Q: What does r²SCAN+rVV10 give for silver (111) surface, bare before adsorption, with 6.9 × 10¹⁴ Br atoms/cm² adsorbed (surface unit cell of 0.86 nm²) (remark: a rebuilt layer, which a real surface needn't reach; from a provisional projection)?
A: The avg. ICOHP (Ag–Ag back bonds, intact), before modification, surface Ag binding 2 added Br is -0.62 eV and the bond-averaged ICOHP for intact back bonds from surface Ag with 2 added Br to neighboring Ag, after modification is -0.59 eV.